DFT results

Task: estimate the r²SCAN molecular dynamics result for the O primary knock-on atom (PKA) in hafnium(IV) oxide (monoclinic baddeleyite structure, axes a < b < c, β = 99°, bonded to 3 Hf, 192-atom cell at 0 K, kicked about 3° off the line of one of its bonds, away from that neighbour, 33° from pointing at a bonded neighbour, 112° from the c axis, on a line that passes 1.0 Å from the O atom 2.3 Å ahead) (remark: this method missed its lab check in oxides).
Answer: displacement threshold T_d for residual damage of any type 28.4 eV and displacement threshold energy E_d for creating a Frenkel pair of any atom 28.4 eV

Q: What does r²SCAN molecular dynamics give for the Si primary knock-on atom (PKA) in ordered Si0.5Ge0.5 (F-43m) (T = 0 K, N = 144 atoms, CN = 4 (Ge), PKA direction [1 1 0.17], 28° off the PKA→Ge bond vector, impact parameter b = 0.5 Å to Si 3.9 Å ahead) (remark: not checked against measurements; may depend on the cell's size, as an interstitial ended nearer an image of its vacancy)?
A: The displacement threshold T_d for residual damage of any type is 21.6 eV and the displacement threshold energy E_d for creating a Frenkel pair of any atom is 37.4 eV.

Q: What does r²SCAN molecular dynamics give for the N primary knock-on atom (PKA) in trisilicon tetranitride (182-atom β-Si3N4 supercell at 0 K, primary knock-on atom not on a threefold axis, with 3 Si nearest neighbours, launched along [-0.5 1 -0.5 -0.02], 62° from head-on with one of them, on a line missing the N atom 4.8 Å ahead by 0.0 Å) (remark: not checked against measurements)?
A: The displacement threshold T_d for residual damage of any type is 28.4 eV and the displacement threshold energy E_d for creating a Frenkel pair of any atom is 28.4 eV.

Q: What does r²SCAN molecular dynamics give for the O primary knock-on atom (PKA) in aluminum(III) oxide (corundum lattice, primary knock-on atom with 4 bonds to Al, 190-atom simulation cell at 0 K, initial velocity along [0.96 -1 0.04 0.74], 29° off the direction of a bond partner, impact parameter 0.8 Å for the O atom 2.6 Å ahead) (remark: this method missed its lab check in oxides)?
A: The displacement threshold T_d for residual damage of any type is 44.8 eV and the displacement threshold energy E_d for creating a Frenkel pair of any atom is 44.8 eV.

Task: estimate the r²SCAN molecular dynamics result for the Si primary knock-on atom (PKA) in elemental silicon (Fd-3m) (primary knock-on atom with 4 bonds to Si, directed along [1 0.28 0.54], 26° from head-on with a bonded neighbor, aimed 1.0 Å wide of the Si atom 2.1 Å ahead, 144-atom system at 0 K) (remark: not checked against measurements; may be too low, as the damage wasn't relaxed).
Answer: displacement threshold T_d for residual damage of any type 19.7 eV and displacement threshold energy E_d for creating a Frenkel pair of any atom 19.7 eV

Q: What does r²SCAN molecular dynamics give for the N primary knock-on atom (PKA) in disilicon dinitride oxide (sinoite lattice with c < b < a, 3-fold Si-coordinated site, cell size 200 atoms, temperature 0 K, [0.34 0.45 -1] knock-on, 51° off the vector to a bonded neighbour, Si atom 1.1 Å ahead with a lateral offset of 1.3 Å) (remark: this method missed its lab check in oxides)?
A: The displacement threshold T_d for residual damage of any type is 16.4 eV and the displacement threshold energy E_d for creating a Frenkel pair of any atom is 16.4 eV.

Q: What does r²SCAN molecular dynamics give for the C primary knock-on atom (PKA) in carborundum (F-43m) (T = 0 K, N = 184 atoms, CN = 4 (Si), PKA direction [0.17 -1 0.01], 48° off the PKA→Si bond vector, impact parameter b = 0.7 Å to C 4.3 Å ahead) (remark: not checked against measurements)?
A: The displacement threshold T_d for residual damage of any type is 19.7 eV and the displacement threshold energy E_d for creating a Frenkel pair of any atom is 19.7 eV.

Q: What does r²SCAN molecular dynamics give for the O primary knock-on atom (PKA) in silicon(IV) oxide (low-quartz structure, struck atom bound to 2 Si, 0 K box of 180 atoms, launched away from one neighbour ca. 3° off their bond line, 43° off a direct hit on a bonded atom and 109° off the c axis, Si lying 1.2 Å ahead at a lateral offset of 1.1 Å) (remark: this method missed its lab check in oxides)?
A: The displacement threshold T_d for residual damage of any type is 18.0 eV and the displacement threshold energy E_d for creating a Frenkel pair of any atom is 18.0 eV.